Calculated properties

crystal, space group, case, theory, result
Hf8Al2C3N3, #164, "O_N (site 2 of 2), 1/9 substitution", DFT (PBEsol), mean density of states in a window of roughly ±0.4 eV centred on E_F 0.271 states/eV per atom
NiAl, P-3m1, "neutral Al-on-Ni antisite (next to 3 Al and 9 Ni), 54-atom cell", TASK, mean density of states in a window of roughly ±0.4 eV centred on E_F 0.768 states/eV per atom; spin polarization ratio near the Fermi energy -45.85 %; largest local magnetic moment (spin contribution) 0.751 μ_B
SrPt3Si2, #191, "Sb_Si, x_Sb = 8.33%", DFT (PBEsol), mean density of states in a window of roughly ±0.4 eV centred on E_F 0.485 states/eV per atom
RuIr2Co9, #187, -, DFT-LDA, mean density of states in a window of roughly ±0.4 eV centred on E_F 1.247 states/eV per atom; spin polarization ratio near the Fermi energy -7.94 %; largest local magnetic moment (spin contribution) 1.637 μ_B